First-principles data

* Ir3 Pd5 (Cmmm): TPSS average DOS within approximately ±0.2 eV of the Fermi level 1.304 states/eV per atom
* Ir1 Y2 Zn1 (P4/mmm): DFT-PBEsol (remark: without LO-TO splitting) highest-frequency Γ mode without LO–TO splitting 200 1/cm
* Ba6 Hg1 Mg1 (I4/mmm): DFT-PBEsol elastic stiffness coefficient c$_{33}$ 18.34 GPa, elastic stiffness coefficient c$_{44}$ 10.00 GPa, isotropic Poisson ratio (VRH) 0.212, polycrystalline longitudinal sound velocity 2.308 km s⁻¹, speed of sound (shear waves, polycrystal) 1.395 km s⁻¹, elastic-constant Debye temperature T$_D$ 126.7 K
* HfPdNiAl (P-6m2): PET-OMat-S (machine-learned potential) atomic volume 16 A^3/atom
* Cr8Ir (I4/mmm), +1.5% uniaxial strain along [001]: DFT (r2SCAN) (remark: doubtful) energy relative to the unstrained structure 3.643 meV/atom
* Al4 Co2 Rh1 Ru1 (I4/mmm), (001)-plane biaxial strain: +1.5%: SCAN+rVV10 (remark: doubtful: the average over energy may be far from the value at the Fermi level itself, and can even change the other way) average DOS within approximately ±0.2 eV of the Fermi level 0.245 states/eV per atom
* Ba6 N6 O1 Re2 (R$\bar{3}$): PET-OMat-S (machine-learned potential) Hill shear modulus 25.37 GPa, polycrystalline Young's modulus (Hill) 64.27 GPa, elastic stiffness coefficient c$_{11}$ 101.4 GPa, elastic stiffness coefficient c$_{12}$ 33.43 GPa, elastic stiffness coefficient c$_{13}$ 22.59 GPa, elastic stiffness coefficient c$_{33}$ 65.54 GPa
* As2 S3 (P$\bar{1}$), under uniaxial strain of +1.5% in the [010] direction, other dimensions fixed: r2SCAN+D3(BJ) calculated E$_{gap}$ 2.1 eV; vs experimental value: unstrained As2 S3 (amorphous): optical gap = 2.32 eV (300 K, liquid quenched)
* S3 Sn1 Sr1 (Pm$\bar{3}$m): r2SCAN-L atomic volume 25 A^3/atom
* NbNiGe (Pnma), -1% biaxial strain in the (001) plane: DFT (r2SCAN) distance from niobium to the furthest atom in its first coordination sphere 3.517 Å, lattice strain Δd/d$_0$ of the (001) planes 0.967 %
* B2 C1 Ni2 U1 (I4/mmm): DFT-PBEsol average DOS within approximately ±0.4 eV of the Fermi level 0.996 states/eV per atom, maximum site-projected spin moment 0.982 μ_B
* Fe (Fm$\bar{3}$m): MACE-MPA-0 (machine-learned potential) Hill shear modulus 75.62 GPa, polycrystalline Young's modulus (Hill) 162.4 GPa, elastic stiffness coefficient c$_{11}$ 113.9 GPa, elastic stiffness coefficient c$_{12}$ 38.35 GPa, elastic stiffness coefficient c$_{44}$ 120.0 GPa, isotropic Poisson ratio (VRH) 0.074; vs experimental value: Fe (Im-3m): shear modulus = 80 GPa (99.9+% purity); Fe (bcc, Im-3m): Young's modulus = 200 GPa (298 K), Poisson's ratio = 0.291